DFT results

Li₂CuCo₂O₆ [C2/m, no. 12] by r²SCAN+U shifted to the HSE06 gap → computed absorption onset relative to the band gap 0.14 eV, threshold energy for direct absorption of 10 per micrometer 1.72 eV, direct absorption coefficient at 589 nm 37 per μm, η_max of an ideal 0.5 μm thick solar cell (direct transitions only) 29.4 %
NiRhCu₂ [C2/m, no. 12] by r²SCAN → zz component of the Ni electric-field-gradient tensor in its principal axis system -3.86 ×10²¹ V/m², η of the EFG at Ni 0.13, magnitude of e²qQ/h at the Ni site 15.1 MHz, highest nuclear quadrupole resonance frequency of nickel 7.58 MHz, zz component of the Rh electric-field-gradient tensor in its principal axis system 4.51 ×10²¹ V/m², η of the EFG at Rh 0.59
Ag₂Mn₂Fe(PO₄)₃ [C2, no. 5] by r²SCAN+U → effective mass of electrons along the crystallographic c axis 16 m_0, electron effective mass along the b axis 29 m_0
Nb₂Pd₃Cu [P4/mmm, no. 123] by r²SCAN → imaginary part of the interband dielectric function at 3 eV 15, imaginary part of the interband dielectric function at 5 eV 8.9
La6Mg2Ag [C2/m] by r²SCAN → net magnetization 0.00 μ_B/atom
WNi₄Pt₃ [C2/m, no. 12] by r²SCAN → volume 12.9 Å^3/atom
La4Co3Al16 [P4/mmm] by r²SCAN → lanthanum 5d density of states at the Fermi energy per eV per lanthanum atom 0.26, lanthanum 4f density of states at the Fermi energy per eV per lanthanum atom 0.054, cobalt 3d density of states at the Fermi energy per eV per cobalt atom 0.37, aluminum 3p density of states at the Fermi energy per eV per aluminum atom 0.14
RbMgRuCl6 [P312] by r²SCAN+rVV10 → effective mass of electrons 30.00 m_0
Li₂CaGeCl₆ [C2/c, no. 15] by r²SCAN+rVV10 → [10−1]-direction electron mass 1.0 m_0, electron effective mass along the b axis 7.7 m_0, effective mass of electrons at an angle of 26° to the normal of the ab plane 8.3 m_0
TaRuSi [Ima2, no. 46] by r²SCAN → Drude plasma energy ħΩ_p 2.02 eV, rms band velocity at the Fermi level 1.99 ×10⁵ m/s, product of electrical resistivity ρ and carrier mean free path λ 25.9 ×10⁻¹⁶ Ω m², ωp,min 1.27 eV, plasma frequency along the direction where it is highest 2.91 eV, ρ0λ along the best axis 12.8 ×10⁻¹⁶ Ω m²
CaMg₂Ge [P4/nmm, no. 129] by r²SCAN → DOS at the Fermi level 0.14 per eV per atom
SrLaPt₁₀ [Pmmm, no. 47] by r²SCAN → DOS at the Fermi level 0.64 per eV per atom
Li₃Pd₃Al₂ [R3m, no. 160] by r²SCAN → DOS at the Fermi level 0.33 per eV per atom
VPS₄ [P-1, no. 2] by r²SCAN+rVV10 → effective mass of electrons 8.00 m_0
PbHCl₃ [P-1, no. 2] by r²SCAN+rVV10 → hole effective mass mh* at 2° from the (100) normal 1.1 m_0, hole effective mass mh* at 8° from [010] 2.3 m_0, hole effective mass mh* at 8° from the (001) normal 22 m_0
YNiSb [P6₃/mmc, no. 194] by r²SCAN → imaginary part of the interband dielectric function at 0.5 eV 36, imaginary part of the interband dielectric function at 0.75 eV 28, imaginary part of the interband dielectric function at 1 eV 18, imaginary part of the interband dielectric function at 1.25 eV 15, imaginary part of the interband dielectric function at 1.5 eV 20, imaginary part of the interband dielectric function at 2 eV 13